Calculated properties

[r²SCAN] AgPS2 in No. 148: centroid of the Ag-projected phonon DOS = 65 1/cm, centroid of the P-projected phonon DOS = 290 1/cm, centroid of the S-projected phonon DOS = 238 1/cm
[r²SCAN] AuCs3Ge4 in No. 59: centroid of the Cs-projected phonon DOS = 50 1/cm, centroid of the Au-projected phonon DOS = 71 1/cm, centroid of the Ge-projected phonon DOS = 140 1/cm
[r²SCAN] Cr4SnSe8 in F-43m: centroid of the Cr-projected phonon DOS = 216 1/cm, centroid of the Sn-projected phonon DOS = 138 1/cm, centroid of the Se-projected phonon DOS = 149 1/cm
[r²SCAN] O6Pa2Pb in No. 164: centroid of the Pb-projected phonon DOS = 69 1/cm, centroid of the Pa-projected phonon DOS = 144 1/cm, centroid of the O-projected phonon DOS = 368 1/cm